- Mg–Ni pair (neutral atoms, isolated), lowest electronic state found, relative to the separate atoms: scalar-relativistic Hartree-Fock (remark: not checked against measurements) two-body interaction energy at 0.15 Å separation 11286.0 eV, two-body interaction energy at 0.2 Å separation 6449.4 eV, two-body interaction energy at 0.25 Å separation 4113.0 eV, two-body interaction energy at 0.3 Å separation 2709.4 eV, two-body interaction energy at 0.35 Å separation 1820.1 eV, two-body interaction energy at 0.4 Å separation 1264.1 eV